First-principles data

formula, symmetry, system, functional, remark, result
YMnPt6, P4/mmm, -, r2SCAN + spin-orbit coupling, -, orbital magnetic moment of yttrium with spins along c 0.015 Bohr magnetons; orbital magnetic moment of manganese with spins along c 0.029 Bohr magnetons; Y orbital moment for magnetization along the a axis 0.011 Bohr magnetons; Mn orbital moment for magnetization along the a axis 0.024 Bohr magnetons
P4mm PbTiO3(100) on Pnma MgB4(100), -, -, r2SCAN+rVV10, -, dipole potential step across the interface -0.01 eV
Sr6NiZn, Amm2, -, DFT-r2SCAN, -, main component Vzz of the EFG tensor at Ni 2.47 ×10²¹ V/m²; EFG asymmetry parameter η at the Ni site 0.67; magnitude of the Ni quadrupole coupling constant 9.68 MHz; highest NQR transition frequency for Ni 5.19 MHz; main component Vzz of the EFG tensor at Zn -6.66 ×10²¹ V/m²; EFG asymmetry parameter η at the Zn site 0.45
K8Au2O3, C2/m, -, r2SCAN+rVV10, -, main component Vzz of the EFG tensor at Au 2.11 ×10²¹ V/m²; EFG asymmetry parameter η at the Au site 0.89; magnitude of the Au quadrupole coupling constant 27.9 MHz; highest NQR transition frequency for Au 15.7 MHz
Bi4GeTe6S, P-3m1, -, r2SCAN + spin-orbit coupling, "The undoped crystal's own electrons and holes change the coefficient by 10 μV/K or more up to 10¹⁹ per cm³ at 300 K, up to 10²⁰ at 600 K and up to 10²⁰ at 900 K, and the second set's often at heavier doping and lower temperature too. Those values, of which some even have their sign reversed, hang on the gap, and on giving electrons and holes the same relaxation time. r2SCAN can close a real gap. HSE06 gives these bands a gap of 0.06 eV", intrinsic S at T = 300 K (DOS scattering model) -24 μV/K; intrinsic S at T = 600 K (DOS scattering model) -57 μV/K; intrinsic S at T = 900 K (DOS scattering model) -59 μV/K
Cs2IrF7, C2/c, -, DFT-r2SCAN, -, magnitude of the Ir quadrupole coupling constant 1396 MHz; highest NQR transition frequency for Ir 699 MHz
Sc2CoNi, P4/mmm, -, r2SCAN + spin-orbit coupling, -, magnetocrystalline anisotropy K -0.049 MJ/m³; MAE -0.019 meV per magnetic atom
CuGa2AsSe2, I-4m2, point defect As(Se), DFT-HSE06, further charges may be stable, E(-/0) - E_VBM 0.52 eV; E_CBM - E(-/0) 0.37 eV
AgCoF4, P-1, -, r2SCAN+U shifted to the HSE06 gap, -, optical absorption coefficient for vertical transitions at a wavelength of 589 nm 10 per μm; ideal solar cell efficiency for a 0.5 μm thick absorber with direct absorption only 22.2 %
K3Pb2Cl8, P-1, -, r2SCAN+rVV10 shifted to the HSE06 gap, -, direct absorption edge (α = 10 μm⁻¹) 3.92 eV
hexagonal MoP (10-10)/eulytine-type Bi4Ge3O12 (100), -, -, r2SCAN+rVV10 with HSE06 band edges, this method failed a lab check: a barrier's change between two metals on one substrate, Schottky barrier height for electrons 1.72 eV
Rb2NpIr3O12, R-3m, -, DFT-r2SCAN, -, main component Vzz of the EFG tensor at Ir 29.4 ×10²¹ V/m²; EFG asymmetry parameter η at the Ir site 0.63
Rh2IrPt, P4/mmm, 193Ir Mössbauer spectrum, DFT-r2SCAN, -, Mössbauer quadrupole splitting of iridium -0.32 mm/s; main component Vzz of the EFG tensor at Ir -2.10 ×10²¹ V/m²; EFG asymmetry parameter η at the Ir site 0.00
NiC2N4H2, Pnnm, at 300 K, DFT-r2SCAN, -, "median phonon group velocity (heat-carrying modes, minimum-κ direction) 2.9 km/s; median τ of heat-carrying phonons along the direction of lowest κ 8.8 ps"
Ta6Nb5Pt, Immm, -, DFT-r2SCAN, -, main component Vzz of the EFG tensor at Pt 1.65 ×10²¹ V/m²; EFG asymmetry parameter η at the Pt site 0.12
InHfIrO6, P42nm, 193Ir Mössbauer effect, DFT-r2SCAN, -, Mössbauer quadrupole splitting of iridium 3.73 mm/s; main component Vzz of the EFG tensor at Ir 24.1 ×10²¹ V/m²; EFG asymmetry parameter η at the Ir site 0.17
"a-Si–La–K–O (27.6 at.% Si, 4.7 at.% La, 3.6 at.% K and 64.1 at.% O)", -, -, r2SCAN+U with HSE06's shift, a learned potential made the glass, calculated Tauc gap energy ET 6.654 eV; n(633 nm) 1.545
TaNb14Au, P4/mmm, 197Au Mössbauer effect, DFT-r2SCAN, -, Mössbauer quadrupole splitting of gold -0.04 mm/s; main component Vzz of the EFG tensor at Au -0.38 ×10²¹ V/m²; EFG asymmetry parameter η at the Au site 0.00
RbF4, P1, -, r2SCAN shifted to the HSE06 gap, -, Abbe no. 9.1
Ti2VRh, P4/mmm, -, DFT-r2SCAN, -, Neel temperature 203 K; T_ord (mean field) 401 K; Weiss temperature θW -569 K; maximum spin-wave velocity 73 km/s; min. magnon speed 48 km/s
Sc4Ru7As6, Im-3m, -, DFT-r2SCAN, -, Curie temperature 12 K; T_ord (mean field) 17 K; Weiss temperature θW 17 K
hexagonal CuS (0001)/tetragonal Bi2O2Se (101), -, -, r2SCAN+rVV10 with HSE06 band edges, this method failed a lab check: a barrier's change between two metals on one substrate, Schottky barrier height for electrons 0.55 eV; Schottky barrier height for holes 0.31 eV
MnRhCu2, P4/mmm, -, r2SCAN + spin-orbit coupling, -, orbital magnetic moment of manganese with spins along c 0.024 Bohr magnetons; Mn orbital moment for magnetization along the a axis 0.015 Bohr magnetons; Rh orbital moment for magnetization along the a axis -0.008 Bohr magnetons
YFe2AlC, Cmcm, -, r2SCAN + spin-orbit coupling, -, Fe orbital magnetic moment (spin quantization axis along b) 0.060 Bohr magnetons; Al orbital magnetic moment (spin quantization axis along b) -0.004 Bohr magnetons; Fe orbital moment for magnetization along the a axis 0.038 Bohr magnetons; Al orbital moment for magnetization along the a axis -0.002 Bohr magnetons
Rb2TiSeS2, Cmcm, -, r2SCAN+rVV10 shifted to the HSE06 gap, -, optical absorption coefficient for vertical transitions at a wavelength of 589 nm 2.9 per μm
LaAu6Zn6, Immm, -, DFT-r2SCAN, -, EFG asymmetry parameter η at the La site 0.09
LiGd2AsS2, Immm, -, r2SCAN shifted to the HSE06 gap, -, optical absorption coefficient for vertical transitions at a wavelength of 589 nm 7.7 per μm
Hf4Pt3Au, Pm, -, DFT-r2SCAN, -, main component Vzz of the EFG tensor at Au 34.0 ×10²¹ V/m²; EFG asymmetry parameter η at the Au site 0.04; magnitude of the Au quadrupole coupling constant 450 MHz; highest NQR transition frequency for Au 225 MHz
Ba6AgP, P-31c, -, DFT-r2SCAN, -, mean atoms-in-molecules (AIM) basin volume for Ba 52.3 Å3; mean atoms-in-molecules (AIM) basin volume for Ag 63.8 Å3; mean atoms-in-molecules (AIM) basin volume for P 45.8 Å3
Ba2Au2Bi, Immm, 197Au Mössbauer effect, r2SCAN+rVV10, -, Mössbauer quadrupole splitting of gold 4.02 mm/s; main component Vzz of the EFG tensor at Au 37.2 ×10²¹ V/m²; EFG asymmetry parameter η at the Au site 0.35
TaPd3Au2, Cmmm, -, DFT-r2SCAN, -, magnitude of the Au quadrupole coupling constant 94.6 MHz; highest NQR transition frequency for Au 53.8 MHz
tetragonal double perovskite Sr2GaSbO6, -, "point defect Fe(Ga), defect formation energy minimized over growth conditions", r2SCAN with HSE06 band edges, -, defect formation energy with EF halfway between the VBM and CBM 0.04 eV